{"compound": "trigonal Sr-La-Ir compound SrLaIr", "space_group": "P3m1", "system": "neutral La-on-Ir antisite defect, periodic cell with 27 atoms", "method": "vdW-DF-cx", "density of states within about 0.4 eV of the Fermi energy [states/eV per atom]": 0.694}
{"compound": "tetragonal HfAsP", "space_group": "P4/nmm", "system": "(100) face, d_slab = 7.2 Å", "method": "HISS", "remark": "doubtful", "density of states within about 0.2 eV of the Fermi energy [states/eV per atom]": 0.430}
{"compound": "Cs3RbAg2Bi2", "space_group": "Pm", "system": "K substituting for Cs (site 1 of 3), 5.56% K", "method": "PBEsol", "calculated widest band gap in the vicinity of the Fermi level [eV]": 0.839, "calculated HOMO-LUMO gap [eV]": 0.839}
{"compound": "tetragonal Ta-Ru-Zn compound Ta4Ru5Zn", "space_group": "P4/mmm", "system": "(110) face, d_slab = 4.5 Å", "method": "r2SCAN", "remark": "doubtful", "density of states within about 0.2 eV of the Fermi energy [states/eV per atom]": 0.715}
{"compound": "trigonal Ge2BiInTe5", "space_group": "P3m1", "system": "neutral Ge-on-In antisite defect, 36-atom supercell, referenced to the pure elements", "method": "LDA", "formation energy E_f [eV]": 0.36}
{"compound": "cubic Pd-Cu-Al compound PdCu2Al", "space_group": "F-43m", "method": "EAM (force field)", "lowest q = 0 optical phonon frequency ν_opt (minus sign if imaginary) [1/cm]": 144.6}
{"compound": "rhombohedral BaCu4P2 (barium copper phosphide)", "space_group": "R-3m", "system": "(10-11) face, d_slab = 6.9 Å", "method": "PBEsol", "remark": "doubtful: the cells may differ in a second way, such as a distortion that only some of them made, so their differences needn't come from the stated change", "surface energy σ [J/m²]": 0.84}
{"compound": "monoclinic V-Mo compound VMo4", "space_group": "C2/m", "system": "(100) face, d_slab = 6.3 Å", "method": "HISS", "remark": "doubtful: it includes the strain energy of another functional's geometry", "surface energy σ [J/m²]": 3.54}